Simulation summary

Compound & Symmetry & System & Functional & Bulk modulus [GPa] \\
\hline
orthorhombic MgGa₂GeN₄ & Pmm2 & keeping the MgGa₂SnN₄ lattice & PET-OMAD-S (machine-learned potential) & 109 \\
orthorhombic CsSnI₂Br & Pmmm & - & PET-MAD-S 1.6 (machine-learned potential) & 17 \\